{"compound": "gas-phase reaction Nb(NH2)F4 + NH3 → Nb(NH2)2F3 + HF", "method": "transition-state theory with Eckart tunneling on CCSD(T)//ωB97X-D3(BJ)", "remark": "the same calculation in ωB97M-V missed its lab check on rates; its basis overbinds saddles with such heavy atoms, so the barrier is probably too low", "log10 of the rate constant in cm³ molecule⁻¹ s⁻¹ (100 °C, high-pressure limit)": -21.0, "log10 of the rate constant in cm³ molecule⁻¹ s⁻¹ (200 °C, high-pressure limit)": -19.3, "log10 of the rate constant in cm³ molecule⁻¹ s⁻¹ (300 °C, high-pressure limit)": -18.2, "log10 of the rate constant in cm³ molecule⁻¹ s⁻¹ (400 °C, high-pressure limit)": -17.4}
{"compound": "OH-terminated 4H-SiC(0001) (one OH per surface Si atom)", "system": "band of the bend of OH bonded to Si (the higher in wavenumber of 2 such; one mode per cell) at the reacting site before the step O-H* + HfCl4 → O-HfCl3* + HCl, lateral cell size 1.0 nm²", "method": "DFT (PBEsol)", "remark": "not checked against measurements; an idealized termination", "infrared intensity (per cell, field normal to the surface) [km/mol]": 340}
{"compound": "interstitial C near the interface of HfO2/SiO2 on Si(001) (model 2)", "system": "0.1 Å into the amorphous SiO2 from interface 3, the second interface of SiO2 with HfO2, bonded to 2 O + 1 Si at charge +2, bonded to 1 Hf + 1 O + 1 Si at charge -1, Fermi level at the VBM of Si, against graphite", "method": "hybrid DFT (HSE06)", "remark": "one site in one model; includes a wider rearrangement of the stack; not checked against measurements", "formation energy (charge 0) [eV]": 3.99, "formation energy (charge -1) [eV]": 5.12}
{"compound": "GaAl3P4", "space_group": "P-43m", "system": "Si on Ga's site, an ordered alloy, with the pure elements as reservoirs", "method": "rev-vdW-DF2 with HSE06 band edges", "remark": "not checked against measurements", "formation energy with Fermi level in mid gap [eV]": 0.55, "most stable charge with Fermi level in mid gap [e]": 1}
{"compound": "gaseous NbPhCl4", "system": "name: tetrachloro(phenyl)niobium", "method": "ωB97X-D3(BJ)", "zero-point energy [eV]": 2.629}
{"compound": "Ni/Al(110) (single adatom)", "method": "transition-state theory on r²SCAN+rVV10", "remark": "this method missed its lab check on barriers; the adatom is metastable, as it's lower once it enters or rearranges the surface", "rate per path of hopping in the easiest direction (25 °C) [s⁻¹]": 7.7, "rate per path of hopping in the easiest direction (100 °C) [s⁻¹]": 1800, "rate per path of hopping in the easiest direction (250 °C) [s⁻¹]": 860000, "rate per path of hopping in the easiest direction (400 °C) [s⁻¹]": 2.7e+07}
{"compound": "amorphous Ga-Zn mixed oxide with a molar Ga-to-Zn ratio of 1:2", "system": "O atom (bonded to 1 Ga and 2 Zn; 3.88 Å from the defect) at an O vacancy holding one H (charge +1; as H on metal; the missing O was bonded to 1 Ga and 3 Zn; nearest metals Ga at 1.8 Å, Zn at 2.3 Å, Zn at 2.4 Å, Zn at 2.5 Å and Zn at 3.6 Å)", "method": "HSE06 on r²SCAN geometries", "remark": "such values missed their lab check; a learned potential made the glass", "quadrupole coupling C_Q of ¹⁷O [MHz]": 5.52}
{"compound": "one calcium atom on an unsupported InSe monolayer with one selenium vacancy on the upper side", "method": "r²SCAN+rVV10", "remark": "this method missed its lab check", "energy relative to the free atom (at the transition state for passing through) [eV]": -1.71, "energy relative to bulk Ca (at the transition state for passing through) [eV]": 0.53, "energy relative to an adatom on the pristine sheet (at the transition state for passing through) [eV]": -0.29}
{"compound": "an extra N atom in amorphous W4N", "system": "in one cell, at the highest saddle of the easiest endless path, with nearby atoms W 1.96, W 2.00, W 2.04, W 2.12 Å away", "method": "DFT (r2SCAN)", "remark": "a learned potential made the glass; no mode is imaginary here, as the unstable one also moves the host", "vibrational frequency of N in the fixed host (lowest of three modes) [cm⁻¹]": 319, "vibrational frequency of N in the fixed host (middle of three modes) [cm⁻¹]": 432, "vibrational frequency of N in the fixed host (highest of three modes) [cm⁻¹]": 748}
{"compound": "third transition state in the aqueous cleavage of the Si-N bond of Si(NH2)2-NH in the ring Si(NH2)2NH(SiH2NH)3 (a cluster model of silicon nitride) by water (helped by H3PO4)", "system": "3 further explicit waters, etchant at 1 mol/L, associative path; at this point: Si-O forms", "method": "ωB97M-V/SMD//B3LYP-D4", "Si-N Wiberg bond order (bond to the leaving group)": 0.73, "intrinsic atomic orbital charge on the central Si [e]": 1.72, "intrinsic atomic orbital charge on the leaving N [e]": -1.17, "Si-O Wiberg bond order (forming bond)": 0.12}
{"compound": "hydroxylated α-cristobalite SiO2(101) (single silanols, 4.9 OH/nm²)", "system": "reaction O-P(NMe2)2* + H2O → O-P(NMe2)(OH)* + HNMe2 (co-reactant's ligand exchange; following O-H* + P(NMe2)3 → O-P(NMe2)2* + HNMe2; the grafted P is bonded to one O of the surface), periodic cell with a 1.63 nm² cross section", "method": "transition-state theory on HSE06-D3(BJ)//r²SCAN+rVV10 with a ωB97M-V cluster correction", "remark": "r2SCAN+rVV10 missed its lab check on barriers; a higher saddle may lie on the way; a lower path may exist", "log10 of the rate constant of crossing the barrier in s⁻¹ (from the adsorbed state, 300 °C)": -2.3, "log10 of the rate constant of crossing the barrier in s⁻¹ (from the adsorbed state, 400 °C)": 0.1}
{"compound": "the gas-phase ion-pair formation e⁻ + CoF(iPr-amd) → Co(iPr-amd)⁺ + F⁻ + e⁻", "system": "iPr-amd: N,N'-diisopropylacetamidinato", "method": "ωB97M-V//ωB97X-D3(BJ)", "remark": "not checked against measurements", "thermochemical threshold energy at 0 K [eV]": 8.14}
{"compound": "F-43m BP host with tin incorporated at 1.56% of the boron lattice positions (6.7×10²⁰ cm⁻³)", "system": "neutral dopants arranged periodically, fixed undoped r2SCAN cell, without spin-orbit interaction", "method": "LAK on r²SCAN geometries", "remark": "the same calculation in HSE06 missed its lab check", "optical effective mass (undoped host with as many electrons in rigid bands) [m_e]": 0.378, "unscreened plasma energy (undoped host with as many electrons in rigid bands) [eV]": 1.56}
{"compound": "Fe adatom defect in free-standing monolayer h-BN", "method": "r²SCAN+rVV10", "most stable charge with Fermi level in mid gap [e]": 0.00}
{"compound": "adsorbed O3 on the rhodium (111) surface already bearing 1.9 methylcyclopentadienyl groups per square nanometer", "system": "simulation cell of 1.57 nm² in the surface plane", "method": "rev-vdW-DF2", "remark": "an adsorbed state may be short-lived; it may split as it lands", "shortest bond from adsorbate O to surface Rh [Å]": 1.99, "longest O-O bond length within the adsorbate [Å]": 1.45}
{"compound": "(10-10)-oriented β-Si3N4 with 4.5 NH2 and 4.5 NH surface species per nm²", "system": "band of the antisymmetric C-H stretch of CH3 bonded to N (the highest in wavenumber of 3 such; 5 modes per cell) at the reacting site after the step N-H* + Hf(NMe2)4 → N-Hf(NMe2)3* + HNMe2, lateral cell size 1.3 nm²", "method": "r²SCAN+rVV10", "remark": "not checked against measurements; the product may have lower forms", "infrared intensity (per cell, field normal to the surface) [km/mol]": 23}
{"compound": "the aqueous cleavage of the Ga-As bond of GaCl2(H2O)-AsH2 (a cluster model of GaAs) by water", "system": "3 further explicit waters, in pure water, hydrolysis", "method": "r²SCAN-D4/SMD//B3LYP-D4", "remark": "this method missed its lab check; in ωB97M-V/SMD it lies below a neighboring minimum, so is no barrier from that side; includes the metal's uptake of water; the metal may hold too few waters", "Gibbs energy of the second transition state relative to the separated reactants (Ga-As breaks, 25 °C) [kJ/mol]": 23.4}
{"compound": "[BaBr(H2O)7]⁺(aq)", "system": "distorted dodecahedral, singlet", "method": "B3LYP-D4/C-PCM with no outer waters", "highest harmonic wavenumber [cm-1]": 3850}
{"compound": "SH/H-terminated Ge(100)-(2×1) (one of each per dimer, all SH on the same side of the dimer row)", "system": "band of the antisymmetric Hf-Cl stretch of Cl bonded to Hf (one mode per cell) at the reacting site after the step S-H* + HfCl4 → S-HfCl3* + HCl, lateral cell size 1.3 nm²", "method": "r²SCAN+rVV10", "remark": "the product may have lower forms", "mean length of the stretching bonds [Å]": 2.385, "Cartesian force constant between the bond's two atoms (along the bond) [eV/Å²]": 9.9}
{"compound": "SiH2I2 on the Si-terminated (110) surface of Mo3Si precovered with 7.4 Br/nm²", "system": "simulation cell of 1.35 nm² in the surface plane", "method": "RPBE//rev-vdW-DF2", "remark": "the same calculation in rev-vdW-DF2 missed its lab check on clean surfaces; an adsorbed state may be short-lived; it may split as it lands; it binds differently on the clean surface", "change in adsorption energy from the clean surface (positive if weaker) [eV]": 1.20}
{"compound": "bare InP(110)", "system": "etch step XeF2(g) → 2 F (each on 1 In) + Xe (near the surface, with no covalent bond to it) (XeF2 breaking its Xe-F bond), 1.47 nm² cell", "method": "r²SCAN+rVV10", "Bader charge of the reacting In atom at the transition state [e]": 1.11, "Bader charge of the reacting Xe atom at the transition state [e]": 0.83, "Bader charge of the reacting F atom at the transition state [e]": -0.72}
{"compound": "IrO2", "space_group": "P42/mnm", "system": "interstitial C, another low site, C takes a site of O and pushes that atom out, C next to 1 O, host O displaced off the lattice sites, 0.46 Å from the nearest ideal O site", "method": "DFT (r2SCAN)", "remark": "rough, from a coarse k-mesh", "relaxation volume [Å³]": 8.1}
{"compound": "TaSi2(10-12) surface reaction SiHCl3* → SiHCl2* + Cl* (Si-terminated slab, 11.8 at./nm² of preadsorbed Si)", "system": "simulation cell of 1.53 nm² in the surface plane", "method": "r²SCAN+rVV10//rev-vdW-DF2", "remark": "the same calculation in rev-vdW-DF2 missed its lab check on clean surfaces' barriers", "activation barrier from the adsorbed reactant [eV]": 0.68, "reverse activation barrier from the separately adsorbed products [eV]": 1.85, "energy of the transition state relative to the gas-phase reactant [eV]": 0.19}
{"compound": "ferroelectric o-phase (Pca21) ZrO2 (111) layer between two grounded Ru (0001) contacts", "system": "10 cation planes thick, hcp Ru strained to fit the film, abrupt single-domain model, polarization counted from cubic fluorite, planes counted from the interface that the polarization points away from", "method": "r²SCAN+rVV10", "remark": "not checked against measurements", "density of states at the Fermi level in cation plane 7 [per eV per cation]": 1.5e-05, "density of states at the Fermi level in cation plane 8 [per eV per cation]": 0.00031, "density of states at the Fermi level in cation plane 9 [per eV per cation]": 0.0054, "density of states at the Fermi level in cation plane 10 [per eV per cation]": 0.11}
{"compound": "2H-MoS2", "system": "Re replacing Mo paired with C replacing S (ReMo–CS), 2H polytype, at the measured lattice, charge -1, Cs symmetry, local vibrational mode: the 3rd highest of 3", "method": "DFT (r2SCAN)", "harmonic wavenumber [cm-1]": 587, "harmonic wavenumber (¹³C in place of ¹²C at the defect's C) [cm-1]": 566}
{"compound": "Si dangling bond back-bonded to two N and one O near the Si2N2O/Si(001) interface", "system": "3.4 Å into the amorphous Si2N2O from interface 2, total charge 0, reaction: Si• + HF → Si-F + H", "method": "LC-ωPBE", "remark": "one path at one site in one model; the released atom ends up bonded, not free; an end point may not be fully relaxed; more than one step, with one saddle converged; not checked against measurements", "energy of the transition state relative to the neutral dangling bond alone and HF in the gas [eV]": 1.72}
{"compound": "3C-SiC (F-43m) with O on 3.12% of the Si sites (1.5×10²¹ cm⁻³)", "system": "periodic array of neutral dopants, at the undoped r2SCAN lattice, site symmetry mm2, no spin-orbit coupling", "method": "TASK on r²SCAN geometries", "remark": "not checked against measurements; one dopant per cell can't show mixed charge states", "number of free carriers per dopant in the host's bands": 0.00}
{"compound": "CH2C(O)CHCCH* → CH2CCHCCH* + O* on Al-precovered Al/Ir-terminated IrAl(110) (11.7 Al/nm²)", "system": "simulation cell of 1.02 nm² in the surface plane", "method": "harmonic transition-state theory on optB88-vdW//rev-vdW-DF2", "remark": "the same calculation in rev-vdW-DF2 missed its lab check on clean surfaces' barriers; the surface itself rearranges", "log10 of the forward rate constant in s⁻¹ (200 °C)": 1.5, "log10 of the forward rate constant in s⁻¹ (300 °C)": 3.7, "log10 of the forward rate constant in s⁻¹ (400 °C)": 5.3}
{"compound": "layer of (001)-oriented m-HfO2 with an amorphous SiO2 underlayer", "system": "O vacancy (charge 0; 6.2 Å into the amorphous SiO2 from the interface; nearest its centre are Si at 1.3 Å, Si at 1.4 Å and O at 2.2 Å) in a stack", "method": "PBEsol on HSE06 geometries", "remark": "atoms' shifts narrowly missed their lab check; one small model of the interface", "initial-state O 1s binding-energy shift caused by the defect (one atom 2.6 Å from the defect's centre, the lower in value of 2 sorts there) [eV]": -0.16, "initial-state O 1s binding-energy shift caused by the defect (one atom 2.6 Å from the defect's centre, the higher in value of 2 sorts there) [eV]": -0.10, "initial-state O 1s binding-energy shift caused by the defect (one atom 3.1 Å from the defect's centre) [eV]": 0.00, "initial-state Si 2p binding-energy shift caused by the defect (one atom 3.2 Å from the defect's centre, the lower in value of 2 sorts there) [eV]": -0.13, "initial-state Si 2p binding-energy shift caused by the defect (one atom 3.2 Å from the defect's centre, the higher in value of 2 sorts there) [eV]": -0.03, "initial-state Si 2p binding-energy shift caused by the defect (one atom 3.5 Å from the defect's centre) [eV]": 0.00}
{"compound": "RhSi", "space_group": "#62", "system": "Sn replacing Si (SnSi)", "method": "PBEsol on r²SCAN geometries", "remark": "not checked against measurements", "solution energy (against bulk Sn and bulk Si) [eV]": 1.57}
{"compound": "otherwise H-terminated Si(001)-(2×1) with nonrebonded SB steps", "system": "reaction BH2* + H* → BH* + H2(g) (elimination from an adsorbed fragment; the group's H leaves with the other site's H) at two neighbouring atoms of a step's edge (Si-BH2 and Si-H), 4.73 nm² slab cell", "method": "r²SCAN+rVV10", "zero-point correction to the activation barrier [eV]": -0.12}
{"compound": "fragmentation of adsorbed Al(CH3)Cl2 into AlCl2 and CH3 adspecies on Al-terminated NiAl(100)", "method": "RPBE//rev-vdW-DF2", "activation barrier from the adsorbed reactant [eV]": 0.64, "energy of the transition state relative to the gas-phase reactant [eV]": -1.07}